formula & case & functional & d(Co-O), centre to ligand [angstrom] & intrinsic atomic orbital charge on the central Co [e] & Q$_{Bader}$ of the central Co [e] \\
\hline
gaseous Co(hfac)2 & hfac: hexafluoroacetylacetonato & PBE0-D3(BJ) & 1.933 & 1.38 & 1.43 \\